Computed values

With rev-vdW-DF2, we obtain for the dissociation of adsorbed CH$_{2}$NH into adsorbed CH$_{2}$N and H on Mo(110) (remark: not checked against measurements) an energy of reaction with all species adsorbed separately of -0.59 eV.

With ωB97M-V//ωB97X-D3(BJ), we obtain for the gas-phase reaction Zr(N(CH3)2)4 + Si(OH)(NH2)3 → Zr(OSi(NH2)3)(N(CH3)2)3 + HN(CH3)2 (second reactant: a molecular model of a silanol on nitride; surface modeled: silicon nitride) (remark: not checked against measurements; the new group bends back onto the metal, which a surface may not allow) an enthalpy change of the reaction at 298 K of -93.1 kJ mol⁻¹, a ΔG$_{r}$ at 1 bar and 100 °C of -83.1 kJ mol⁻¹, a ΔG$_{r}$ at 1 bar and 200 °C of -80.4 kJ mol⁻¹, a ΔG$_{r}$ at 1 bar and 300 °C of -77.6 kJ mol⁻¹ and a ΔG$_{r}$ at 1 bar and 400 °C of -74.8 kJ mol⁻¹.

Calculations on the reaction CFO* → CF* + O* on Cu(111) with rev-vdW-DF2 (remark: this method missed its lab check) yield an intrinsic activation energy of the surface step, from the adsorbed reactant of 2.15 eV.

Calculations on the reaction Ru(tmm)(CO)3 → Ru(tmm)(CO)2* + CO (Ru(tmm)(CO)3 = tricarbonyl(trimethylenemethane)ruthenium) at a full inhibitor layer of (dimethylamino)trimethylsilane (bound by SiMe3(NMe2) + H* → SiC3H9* + C2H7N; 2.0 per nm²), less one molecule per cell, on (0001) surface of β-Si$_{3}$N$_{4}$ with 6.0 OH and 6.0 NH groups per square nanometre (1.50 nm² cell, gas at 10 Pa) with transition-state theory on HSE06-D3(BJ)//r2SCAN+rVV10 (remark: not checked against measurements; the slab has a lower form; with estimated vibrations) yield an E$_{A}$ (Arrhenius) for volatile product desorption at 250 °C of 0.12 eV and a log10(k$_{des}$/s⁻¹) of the gaseous product at 250 °C of 12.3.

Calculations on F on O's site in amorphous InGaZnO4 of low density (5.24 g/cm³) (at an O site originally bonded to Ga at 1.81 Å, Ga at 1.85 Å, Zn at 2.01 Å, Fermi level at the conduction band minimum, against ½F2 and ½O2) with DD-PBE0 (remark: a learned potential made the glass; not checked against measurements; one site in one model; may include the glass's own relaxation; the ion has left its site, so it's more like an interstitial near a neutral vacancy) yield an energy of formation for charge state -1 of 0.41 eV.

With harmonic transition-state theory on RPBE//rev-vdW-DF2, we obtain for the reaction Ru(C6H6)(chd)* → Ru(C6H6)* + chd* on Ru(0001) precovered with 7.5 NH per nm² (1.59 nm² cell, chd: 1,3-cyclohexadiene) (remark: DFT didn't follow the whole path; may be too fast, as any rise to the separated fragments isn't counted; the reactant is unbound in this method, so this means little) a log10(k$_{f}$/s⁻¹) at 200 °C of -15.9, a log10(k$_{f}$/s⁻¹) at 300 °C of -10.8 and a log10(k$_{f}$/s⁻¹) at 400 °C of -7.2.

With r2SCAN+rVV10, we obtain for atomic H adsorbed on Si(111), with one OH on each top Si atom (coverage 0.87 per nm²) (remark: an idealized termination; a bond of the surface opens) an E$_{def}$,surf of 1.90 eV, a ΔE$_{int}$ of the deformed adsorbate and slab of -3.06 eV, an E$_{ads}$,nl (nonlocal dispersion part of the adsorption energy) of -0.04 eV, a ΔE$_{ZPE}$ on adsorption of 0.21 eV and a highest harmonic wavenumber of the adsorbate of 2096 cm-1.

With PBE0-D3(BJ)//ωB97X-D3(BJ), we obtain for gaseous TaCl4(OtBu) (name: (tert-butoxo)tetrachlorotantalum) (remark: not checked against measurements) a first vertical ionization energy of 10.08 eV, a first adiabatic ionization energy of 9.39 eV, a vertical electron affinity of 1.67 eV, an EA (adiabatic) of 1.94 eV and an E(neutral) − E(anion) at the anion's equilibrium geometry of 2.27 eV.

Calculations on an antiparallel-stacked PtS$_{2}$ bilayer in the AbC AcB configuration (under a vertical pressure of 8 GPa, sites lettered from the bottom, anions in capitals) with optB86b-vdW (remark: not checked against measurements) yield an electrostatic potential difference (vacuum above minus vacuum below) of 180.6 mV, a wavenumber of the rigid-layer shear mode of 35.0 cm-1, an interlayer breathing mode frequency in the rigid-layer approximation of 62.7 cm-1 and an average electrostatic potential at the top-layer atoms relative to the bottom-layer atoms of 164.0 mV.

With DFT (r2SCAN), we obtain for $\mathrm{P_{i}}$ in aluminum (Fm$\bar{3}$m) (remark: a host atom left its site as it relaxed) a ΔV$_{rel}$, 216-site supercell of 31.8 Å^3 and a distance from the point-defect atom to the closest aluminum atom of 2.23 angstrom.

With DFT (r2SCAN), we obtain for Fe$_{4}$LaP$_{12}$ (Im$\bar{3}$) (r2SCAN structure) a ⟨v$_{F}$⟩ of 1.99 ×10⁵ m/s.

With B3LYP-D4/C-PCM, we obtain for the second transition state for H$_{3}$PO$_{4}$-assisted hydrolysis of the Si–N bond in the silicon nitride cluster model Si(OH)$_{2}$F-NHSiH$_{3}$ in aqueous solution (3 further explicit waters, etchant at 1 mol/L, associative path; at this point: H transfer) an interatomic distance r(Si-N) for the bond to the departing group of 1.795 angstrom and an unsigned wavenumber of the imaginary mode of 872 cm-1.

With binary-encounter-Bethe (BEB) theory on Hartree-Fock orbitals with an ωB97M-V threshold, we obtain for gaseous SbH2Ph (name: dihydrido(phenyl)antimony) (remark: not checked against measurements) a σ$_{ion}$ (total, electron impact, 70 eV) of 17.9 Å², a σ$_{ion}$ (total, electron impact, 100 eV) of 17.0 Å², a σ$_{ion}$ (total, electron impact, 200 eV) of 13.1 Å², a σ$_{ion}$ (total, electron impact, 500 eV) of 7.50 Å² and a σ$_{ion}$ (total, electron impact, 1000 eV) of 4.50 Å².

With r2SCAN-D4/SMD//B3LYP-D4, we obtain for the aqueous cleavage of the In-As bond of In(OH)2(H2O)-AsH2 (a cluster model of InAs) by OH⁻ (3 further explicit waters, etchant at 1 mol/L, hydrolysis) (remark: this method missed its lab check; no saddle was found, so a constrained structure stands in for it; includes the metal's uptake of water; the metal may hold too few waters) a Gibbs energy of the first transition state relative to the separated reactants (In-As breaks, 25 °C) of 64.7 kJ/mol.

Calculations on a pair of neutral Cu and Nb atoms in vacuum (lowest electronic state found, head-on collision, by centre-of-mass energy) with scalar-relativistic r2SCAN (remark: not checked against measurements) yield a minimum approach distance at an energy of 1 eV of 1.816 angstrom, a minimum approach distance at an energy of 3 eV of 1.702 angstrom, a minimum approach distance at an energy of 10 eV of 1.500 angstrom, a minimum approach distance at an energy of 30 eV of 1.281 angstrom, a minimum approach distance at an energy of 100 eV of 1.030 angstrom and a minimum approach distance at an energy of 300 eV of 0.809 angstrom.

With DD-r2SCAN, we obtain for a $\mathrm{Vac_{O}}$-$\mathrm{C_{Al}}$ pair in α-alumina (in its lowest form at each charge) (remark: not checked against measurements) a lowest eigenvalue of the elastic dipole tensor in charge state +1, with the Fermi level at the VBM (positive for lattice expansion) of -6.6 eV, a second-largest principal value of the elastic dipole tensor P$_{ij}$ at q = +1 with the Fermi level at the valence band edge (positive sign for expansion) of -3.6 eV and a largest principal value of the elastic dipole tensor in charge state +1 with the Fermi level at the VBM (positive for lattice expansion) of 14.7 eV.

With DFT (r2SCAN), we obtain for Hf$_{0.5}$Zr$_{0.5}$O$_{2}$ in the tetragonal P42/nmc structure with Mg replacing 3.12% of the cations, charge-balanced by vacancies on 1.56% of the O sites (clamped to the polar phase's (001) plane at +1% biaxial strain, in its own lowest orientation, one quasi-random Zr16Hf15MgO63 cell) (remark: not checked against measurements; the tetragonal cell is distorted, and is tetragonal only on average) a mean electronic dielectric constant of 4.79.

Calculations on the reaction O-Si(nPr)(OMe)2* + H2O → O-Si(nPr)(OH)(OMe)* + MeOH (co-reactant's ligand exchange; following O-H* + Si(nPr)(OMe)3 → O-Si(nPr)(OMe)2* + MeOH; the grafted Si is bonded to one O of the surface) on α-cristobalite SiO$_{2}$(101) terminated by 4.9 non-geminal single silanol groups per nm² (1.63 nm² cell) with transition-state theory on r2SCAN+rVV10 (remark: this method missed its lab check on barriers; a higher saddle may lie on the way) yield a log10 of the rate coefficient in s⁻¹ for crossing the barrier out of the adsorbed state at 300 °C of 1.3 and a log10 of the rate coefficient in s⁻¹ for crossing the barrier out of the adsorbed state at 400 °C of 2.7.

With B2GP-PLYP-D3(BJ)//ωB97X-D3(BJ), we obtain for the gas-phase electron-impact dissociative ionization e + ZrCl(OH)$_{2}$ → Zr(OH)$_{2}$⁺ + Cl + 2e (remark: not checked against measurements) an E$_{th}$ (thermochemical, 0 K) of 11.61 eV.

With DFT (r2SCAN), we obtain for c-Si (Fd-3m) at a substitutional N doping level of 9.2×10²⁰ cm⁻³ (atomic fraction 1.85%) (periodic array of neutral dopants, at the undoped r2SCAN lattice, site symmetry 3m, no spin-orbit coupling) (remark: not checked against measurements; another form is close in energy, and other methods may prefer it) a N contribution to the conduction band minimum of 2.0 % and a minority-minus-majority spin splitting of the conduction band minimum (CBM) of 0.087 eV.

Calculations on gaseous SbCl2(NMe2) (name: dichloro(dimethylamido)antimony) with ωB97M-V without VV10//ωB97X-D3(BJ) yield a dipole moment of 3.16 D.

With DFT (r2SCAN), we obtain for InGaZnO4 (R3m) with Al on 25% of the Ga sites (3.1×10²¹ cm⁻³) (crystal with Ga and Zn in separate layers, periodic array of neutral dopants, at the undoped r2SCAN lattice, no spin-orbit coupling) (remark: not checked against measurements) an rms electron–impurity matrix element times supercell volume at momentum transfer 1.12 Å⁻¹, 2.69 eV from the band edge of 23 eV Å³.

Calculations on the reaction O-H* + AlMe2Cl → O-AlMeCl* + CH4 (first ligand exchange) on hydroxylated monoclinic ZrO2(001), with 7.5 bridging OH per nm² (1.07 nm² cell) with transition-state theory on ωB97M-V//r2SCAN+rVV10 (remark: r2SCAN+rVV10 missed its lab check on barriers) yield a log10 of the rate coefficient in s⁻¹ for crossing the barrier out of the adsorbed state at 100 °C of 1.6, a log10 of the rate coefficient in s⁻¹ for crossing the barrier out of the adsorbed state at 200 °C of 4.0, a log10 of the rate coefficient in s⁻¹ for crossing the barrier out of the adsorbed state at 300 °C of 5.5 and a log10 of the rate coefficient in s⁻¹ for crossing the barrier out of the adsorbed state at 400 °C of 6.6.

Calculations on the reaction O-H* + Hf(NMe2)4 → O-Hf(NMe2)3* + HNMe2 (Hf(NMe2)4 = tetrakis(dimethylamido)hafnium) at a full inhibitor layer of (diethylamino)trimethylsilane (bound by SiMe3(NEt2) + H* → SiC3H9* + C4H11N; 2.5 per nm²), less one molecule per cell, on a-HfO$_{2}$ with a surface OH coverage of 6.7 per nm² (1.19 nm² cell) with optB88-vdW//r2SCAN+rVV10 (remark: not checked against measurements; one patch of a glass that a learned potential made) yield a final-state energy with products adsorbed, relative to reactants at infinite separation of -1.58 eV.